Simulation summary

Crystal & System & Functional & Remark & Energy of the transition state less that on the clean surface, both relative to the gas [eV] \\
\hline
the reaction Ni(iPr-dad)2* → Ni(iPr-dad)* + iPr-dad* on Al/Ni-terminated NiAl(110) precovered with 1.8 CH3CH(CH2)CH3 per nm² & 1.64 nm² cell, iPr-dad: 1,4-diisopropyl-1,4-diazabutadiene & r2SCAN+rVV10//rev-vdW-DF2 & the same calculation in rev-vdW-DF2 missed its lab check on clean surfaces' barriers; DFT didn't follow the whole path; the clean surface's value is doubtful & 0.23 \\
reaction Ir(EtCp)(chd)* → Ir(EtCp)* + chd* on Ir(211) precovered with 5.5 H per nm² & 1.82 nm² cell, chd: 1,3-cyclohexadiene & optB88-vdW//rev-vdW-DF2 & the same calculation in rev-vdW-DF2 missed its lab check on clean surfaces' barriers; DFT didn't follow the whole path; the saddle is mainly another motion than the bond's breaking; the clean surface's value is doubtful & 2.17 \\
CH$_3$OH* dissociation into CH$_2$OH* + H* on the Mo(321) surface at an acac coverage of 1.8 nm⁻² & 1.67 nm² cell, acac: acetylacetonate & optB88-vdW//rev-vdW-DF2 & the same calculation in rev-vdW-DF2 missed its lab check on clean surfaces' barriers; the layer has a lower arrangement that the search missed; the clean surface's cell may differ in width & -0.03 \\
reaction RhCp(CO)2* → Rh(CO)2* + (Cp)* on Rh(211) precovered with 7.9 O per nm² & 1.78 nm² cell & r2SCAN+rVV10//rev-vdW-DF2 & the same calculation in rev-vdW-DF2 missed its lab check on clean surfaces' barriers; the layer rearranges into a higher form than its reference, and a lower one may exist; the slab's lower magnetic state isn't used; the clean surface's value is doubtful & 2.85 \\
reaction Ru(dmpd)2* → Ru(dmpd)* + dmpd* on Ru(0001) precovered with 7.5 O per nm² & 1.59 nm² cell, dmpd: 2,4-dimethylpentadienyl & rev-vdW-DF2 & this method missed its lab check on clean surfaces' barriers; the barrier may be far too high, as the path may not begin at the reactant's lowest pose; the clean surface's value is doubtful; DFT didn't follow the whole path; the saddle is mainly another motion than the bond's breaking; it binds differently on the clean surface & 0.86 \\
reaction SiH3CH3* → CH3* + SiH3* on Co/Si-terminated CoSi(100) precovered with 1.9 (EtCp) per nm² & 1.56 nm² cell & optB88-vdW//rev-vdW-DF2 & the same calculation in rev-vdW-DF2 missed its lab check on clean surfaces' barriers; the clean surface was searched harder than the layer; the clean surface's cell may differ in width; the clean surface's value is doubtful & 0.11 \\
adsorbed Si$_3$H$_8$ → adsorbed SiH$_3$SiH$_2$SiH$_2$ + adsorbed H on Ni/Si-terminated NiSi(111) bearing 1.9 Me-amd ligands per nm² & 1.54 nm² cell, Me-amd: N,N'-dimethylacetamidinate & RPBE//rev-vdW-DF2 & the layer rearranges into a higher form than its reference, and a lower one may exist; the search may have missed a lower arrangement of the layer; the saddle is mainly another motion than the bond's breaking; a reactant or product has no intact minimum; the clean surface's cell may differ in width; it binds differently on the clean surface & 0.25 \\